Calculated properties

At the r2SCAN+rVV10 level, NaCl-type Al₀.₆₇Sc₀.₃₃N with calcium substituting for 6.25% of the cations and charge-balancing vacancies at 2.08% of the nitrogen positions (relaxed lattice parameters and positions (zero stress), one Al₂₉Sc₁₆Ca₃N₄₇ SQS, no configurational averaging) shows a Q_Bader(Al), mean of 2.51 e, a Q_Bader(Sc), mean of 1.88 e, a Q_Bader(Ca), mean of 1.37 e and a Q_Bader(N), mean of -2.28 e.

At the r2SCAN+rVV10 level, wurtzite AlN with Be on 4.17% of the cation sites and Sn on 4.17% of the cation sites (stress-free, one quasi-random Al44Be2Sn2N48 cell) shows a Q_Bader(Al), mean of 2.50 e, a Q_Bader(Be), mean of 1.73 e, a Q_Bader(Sn), mean of 2.04 e and a Q_Bader(N), mean of -2.45 e.

At the r2SCAN+rVV10 level, layered hexagonal AlN alloyed with Mg and Ta (16.7% and 8.33% of the cation sublattice, respectively), flat layers imposed (Al₃₆Mg₈Ta₄N₄₈ SQS supercell, one configuration, coherent with wurtzite (0001) at 0% biaxial strain) shows a Q_Bader(Al), mean of 2.52 e, a Q_Bader(Mg), mean of 1.70 e, a Q_Bader(Ta), mean of 2.53 e and a Q_Bader(N), mean of -2.39 e.

According to r2SCAN+rVV10, rock salt AlN with Er on 25% of the cation sites (stress-free, one quasi-random Al36Er12N48 cell) has a Q_Bader(Al), mean of 2.51 e, a Q_Bader(Er), mean of 1.92 e and a Q_Bader(N), mean of -2.36 e.

According to r2SCAN+rVV10, wurtzite AlN with Sr on 4.17% of the cation sites and Sn on 4.17% of the cation sites (stress-free, one quasi-random Al44Sr2Sn2N48 cell) has a Q_Bader(Al), mean of 2.50 e, a Q_Bader(Sr), mean of 1.40 e, a Q_Bader(Sn), mean of 2.05 e and a Q_Bader(N), mean of -2.43 e.

According to r2SCAN+rVV10, B-doped rocksalt Al₀.₇₅Sc₀.₂₅N with 2.08% of the cation sites substituted (relaxed lattice parameters and positions (zero stress), one Al₃₅Sc₁₂BN₄₈ SQS, no configurational averaging) has a Q_Bader(Al), mean of 2.53 e, a Q_Bader(Sc), mean of 1.89 e, a Q_Bader(B), mean of 2.23 e and a Q_Bader(N), mean of -2.36 e.

According to r2SCAN+rVV10, aluminum–gallium co-doped tetragonal ZrO₂ (P42/nmc), on 3.12% and 3.12% of cation sites respectively, with 1.56% of O sites vacant as compensation (relaxed lattice parameters and positions (zero stress), one Zr₃₀AlGaO₆₃ SQS, no configurational averaging) has a Q_Bader(Al), mean of 2.59 e, a Q_Bader(Zr), mean of 2.69 e, a Q_Bader(Ga), mean of 1.98 e and a Q_Bader(O), mean of -1.35 e.

At the r2SCAN+rVV10 level, Gd-doped rocksalt Al₀.₆₇Sc₀.₃₃N with 8.33% of the cation sites substituted (relaxed lattice parameters and positions (zero stress), one Al₂₈Sc₁₆Gd₄N₄₈ SQS, no configurational averaging) shows a Q_Bader(Al), mean of 2.51 e, a Q_Bader(Sc), mean of 1.89 e, a Q_Bader(Gd), mean of 1.86 e and a Q_Bader(N), mean of -2.25 e.

At the r2SCAN+rVV10 level, nitrogen-deficient layered hexagonal Al₀.₆₇Sc₀.₃₃N (no buckling allowed) with Mg at a cation fraction of 12.5% compensated by vacancies at 4.17% of the nitrogen positions (relaxed lattice parameters and positions (zero stress), one Al₂₆Sc₁₆Mg₆N₄₆ SQS, no configurational averaging) shows a Q_Bader(Al), mean of 2.50 e, a Q_Bader(Sc), mean of 1.87 e, a Q_Bader(Mg), mean of 1.68 e and a Q_Bader(N), mean of -2.28 e.

At the r2SCAN+rVV10 level, wurtzite-type AlN with lutetium substituted on 4.17% of the cation sites (relaxed lattice parameters and positions (zero stress), one Al₄₆Lu₂N₄₈ SQS, no configurational averaging) shows a Q_Bader(Al), mean of 2.50 e, a Q_Bader(Lu), mean of 1.93 e and a Q_Bader(N), mean of -2.48 e.

At the r2SCAN+rVV10 level, wurtzite Al₀.₇₅Sc₀.₂₅N doped with Hf (18.8% of cation sites), charge-compensated by cation vacancies (6.25% of cation sites) (relaxed lattice parameters and positions (zero stress), one Al₂₄Sc₁₂Hf₉N₄₈ SQS, no configurational averaging) shows a Q_Bader(Al), mean of 2.50 e, a Q_Bader(Hf), mean of 2.37 e, a Q_Bader(Sc), mean of 1.89 e and a Q_Bader(N), mean of -2.17 e.

At the r2SCAN+rVV10 level, cubic zinc-blende Al₀.₆₇Sc₀.₃₃N with 8.33% of the cations substituted by Mg and 8.33% by Ti (relaxed lattice parameters and positions (zero stress), one Al₂₄Sc₁₆Ti₄Mg₄N₄₈ SQS, no configurational averaging) shows a Q_Bader(Al), mean of 2.48 e, a Q_Bader(Sc), mean of 1.86 e, a Q_Bader(Mg), mean of 1.69 e, a Q_Bader(Ti), mean of 2.01 e and a Q_Bader(N), mean of -2.17 e.

According to r2SCAN+rVV10, wurtzite-type AlN with indium substituted on 8.33% of the cation sites ((0001)-oriented film at +2% biaxial strain, single Al₄₄In₄N₄₈ special quasirandom structure) has a Q_Bader(Al), mean of 2.50 e, a Q_Bader(In), mean of 1.56 e and a Q_Bader(N), mean of -2.42 e.

At the r2SCAN+rVV10 level, sphalerite-structure Al₀.₆₇Sc₀.₃₃N:Ga (16.7 at.% of cations) (relaxed lattice parameters and positions (zero stress), one Al₂₄Sc₁₆Ga₈N₄₈ SQS, no configurational averaging) shows a Q_Bader(Al), mean of 2.48 e, a Q_Bader(Sc), mean of 1.87 e, a Q_Bader(Ga), mean of 1.60 e and a Q_Bader(N), mean of -2.13 e.

According to r2SCAN+rVV10, Al/Gd co-doped ZrO₂ (6.25/6.25 cat.%, antipolar o-phase, Pbca) with 3.12% of its O sites vacant for charge balance (relaxed lattice parameters and positions (zero stress), one Zr₂₈Al₂Gd₂O₆₂ SQS, no configurational averaging) has a Q_Bader(Al), mean of 2.60 e, a Q_Bader(Zr), mean of 2.68 e, a Q_Bader(Gd), mean of 2.21 e and a Q_Bader(O), mean of -1.36 e.

According to r2SCAN+rVV10, sphalerite-structure AlN:Lu (16.7 at.% of cations) (relaxed lattice parameters and positions (zero stress), one Al₄₀Lu₈N₄₈ SQS, no configurational averaging) has a Q_Bader(Al), mean of 2.48 e, a Q_Bader(Lu), mean of 1.90 e and a Q_Bader(N), mean of -2.39 e.